Simulation summary

Q: What does r2SCAN+rVV10 give for Ta₄BTe₈ (space group Pbam)?
A: The per-axis rms displacement of Ta atoms from equilibrium at 0 K is 0.029 Å, the per-axis rms displacement of B atoms from equilibrium at 0 K is 0.053 Å and the per-axis rms displacement of Te atoms from equilibrium at 0 K is 0.037 Å.

Task: estimate the r²SCAN result for Bi2TeO6 (space group P21/c).
Answer: per-axis rms displacement of Bi atoms from equilibrium at 0 K 0.034 Å, per-axis rms displacement of Te atoms from equilibrium at 0 K 0.032 Å and per-axis rms displacement of O atoms from equilibrium at 0 K 0.059 Å

Q: What does r2SCAN+U+rVV10 give for vanadium(II) bromide (VBr₂) (space group P3̄m1)?
A: The per-axis rms displacement of V atoms from equilibrium at 0 K is 0.047 Å and the per-axis rms displacement of Br atoms from equilibrium at 0 K is 0.046 Å.

Task: estimate the r2SCAN+U result for Ni₂Mn₃O₈ (space group C2/m).
Answer: per-axis rms displacement of Ni atoms from equilibrium at 0 K 0.039 Å, per-axis rms displacement of Mn atoms from equilibrium at 0 K 0.034 Å and per-axis rms displacement of O atoms from equilibrium at 0 K 0.050 Å